Computed values

According to LDA, tantalum dihydride (TaH2) in Fm-3m has a N(E) within ~0.2 eV of EF of 0.346 states/eV per atom and a mean carrier speed at the Fermi energy of 5.635 10⁵ m/s. At the PBEsol level, the (10-10) facet of Y3CuAl3Si2 (yttrium copper aluminum silicide) in P-62m (5.9 Å thick layer) shows a surface energy γ of 1.40 J/m^2. According to r2SCAN+D3(BJ)-ATM, a neutral Sc-on-Rh antisite in ScRhZn4 in F-43m (24-atom cell, from the pure elements) has a defect formation energy of 1.99 eV. At the PBEsol level, ordered LaZnSi0.75Ge0.25 in C2 shows an average volume per atom of 21.7 A^3/atom. At the r²SCAN level, the (111) surface of Cs2MnBr6 in Fm-3m (12.2 Å film) shows a VBM depth below vacuum of 6.25 eV. According to r²SCAN, the (101) surface of BaSr2Fe2O6 in I4/mmm (7.6 Å film) (remark: not the ground state) has a magnetic moment per atom of 0.91 μ_B/atom. At the r²SCAN level, the (101) facet of Zr4AuGe (zirconium gold germanide) in P4/mcc (8.4 Å thick layer) shows a surface energy γ of 1.71 J/m^2. At the PBEsol level, FeRh4ZnSnPb in I-4m2 shows a N(E) within ~0.4 eV of EF of 0.677 states/eV per atom, a spin polarization around the Fermi energy of -55.17 %, an ω_max(Γ) of the simulation cell of 224.1 cm⁻¹, a maximum site-projected spin moment of 3.162 μB and an E_mix (ref. FeRh4ZnPb2 and FeRh4ZnSn2, both P4/mmm) of 1.735 meV atom⁻¹. According to mBEEF, a neutral titanium antisite on the rhodium site (TiRh) in Y-Ti-Rh compound YTi2Rh2 in I4/mmm (25 atoms per supercell, pure elements as reference) (remark: doubtful: it includes the strain energy of another functional's geometry) has a defect formation energy of 2.91 eV. At the PBEsol level, Zr2Ti2C3 (zirconium titanium carbide) in C2/m shows an E_f of -0.87 eV per atom. According to PBEsol, a magnesium-for-copper substitution (MgCu) in theta-Al2Cu (doped with 12.5% magnesium) (remark: doubtful: the k-mesh, or the interpolation on it, may be too coarse) has a N(E) within ~0.4 eV of EF of 0.334 states/eV per atom. At the HSE06+D3(BJ) level, a bismuth-for-sulfur substitution (BiS) (site 3 of 3) in hafnium trisulfide (HfS3) in P2_1/m (1-in-24 replacement) (remark: doubtful) shows a calculated widest band gap in the vicinity of the Fermi level of 0.494 eV. In experiments on undoped HfS3 (ZrSe3 type, P21/m), the optical gap is 2.8 eV (optical absorption).